Measurements on Al1 N1 (P63mc) find an ionisation energy of 9.5 eV (air-exposed epitaxial film, unchanged after sputter and anneal, synchrotron ARUPS). We ran HSE06 on a (110)-oriented Al1 N1 surface [#216] (film thickness 6.2 Å) and found that its ionisation energy is 6.62 eV. We ran r2SCAN+D4 on a sheet of Bi2 S3 [#166] (layer count 2) and found that its ionisation energy is 6.25 eV. We ran HSE06@PBE on a sheet of Cl1 In2 N1 [#31] (1 layer thick) and found that its ionisation energy is 6.08 eV. When a (100)-oriented beta-Ga<sub>2</sub>O<sub>3</sub> surface [#12] (film thickness 11.9 Å) is calculated with vdW-DF2, the ionisation energy is 7.40 eV. We ran PBEsol+D3(BJ) on the (11-20) surface of NaBiF4 [R-3m] (6.2 Å film) and found that its ionisation energy is 6.23 eV. When a (11-20)-oriented Br1 Cl3 Mg2 surface [#187] (film thickness 4.3 Å) is calculated with HSE03, the ionisation energy is 7.77 eV. We ran PBEsol+D3 on the (11-20) surface of KO3Br [R3m] (14.8 Å film) and found that its ionisation energy is 6.38 eV. We ran HSE06@PBE on the (10-10) surface of LiGaS2 [P-3m1] (15.3 Å film) and found that its ionisation energy is 6.86 eV. We ran r2SCAN on a (010)-oriented Al1 As1 B1 N1 surface [#8] (film thickness 5.3 Å) (remark: doubtful: the cells may differ in a second way, such as a distortion that only some of them made, so their differences needn't come from the stated change) and found that its ionisation energy is 5.43 eV. As measured, InSb (F-43m) has an ionisation energy of 4.77 eV. When a (10-10)-oriented wurtzite InSb surface (film thickness 7.9 Å) is calculated with LDA, the ionisation energy is 4.75 eV. We ran PBEsol on a (11-20)-oriented Hg2 Se1 Te1 surface [#156] (film thickness 4.4 Å) and found that its ionisation energy is 5.21 eV. In experiments on MoTe2 (P63/mmc), the ionisation energy is 4.9 eV ((0001) face, photoemission). When a sheet of hexagonal MoTe<sub>2</sub> (layer count 3) is calculated with LDA, the ionisation energy is 4.91 eV. We ran HSEsol on a sheet of CoC2N2S2 [C2/m] (2 layers) and found that its ionisation energy is 5.80 eV. We ran HSE06@PBE on a (100)-oriented Ga2 In1 N3 surface [#36] (film thickness 15.0 Å) and found that its ionisation energy is 6.83 eV. When a (11-20)-oriented Hg1 Mg1 Se2 surface [#160] (film thickness 8.6 Å) is calculated with r2SCAN, the ionisation energy is 6.08 eV. When a (11-20)-oriented Ge1 Si2 Sn1 surface [#160] (10.3 Å slab, dangling bonds saturated with H) is calculated with r2SCAN, the ionisation energy is 4.63 eV.